DFT results

LAK predicts that PbSnSbBi in R3m (on the lattice of PbSnAsBi) has a DOS within ~0.2 eV of E_F of 0.447 states/eV per atom and a Fermi velocity averaged over the Fermi surface of 6.302 10⁵ m/s.

DFT (PBE) gives Ag3Cu3Sn2 in Pmm2 (+1.5% biaxial strain in the (100) plane, other dimensions held) a DOS within ~0.2 eV of E_F of 0.299 states/eV per atom and a half-trace of the in-plane stress tensor (compression negative) of 2.357 GPa.

rSCAN gives HfV2O6 in C222 (no spin) a DOS within ~0.2 eV of E_F of 0.670 states/eV per atom.

RPBE gives monoclinic MoSi4W in C2/m ([100] axis strained by +2%, remaining dimensions unchanged) (remark: doubtful: the average over energy may be far from the value at the Fermi level itself, and can even change the other way) a DOS within ~0.2 eV of E_F of 0.099 states/eV per atom.

DFT (PBEsol) gives orthorhombic Ge2NbSi2Ti3 in Pmmm ([010] axis strained by +2.25%, remaining dimensions unchanged) (remark: doubtful: the k-mesh, or the interpolation on it, may be too coarse) a DOS within ~0.2 eV of E_F of 0.626 states/eV per atom.

SCAN gives TaNbN2 in P3m1 a DOS within ~0.2 eV of E_F of 0.234 states/eV per atom and a Fermi velocity averaged over the Fermi surface of 3.334 10⁵ m/s.

DFT (PBEsol) predicts that a two-dimensional crystal of S2Ta has a DOS within ~0.2 eV of E_F of 0.723 states/eV per atom.

WC gives orthorhombic MoSi4Ti in Amm2 a DOS within ~0.2 eV of E_F of 0.558 states/eV per atom.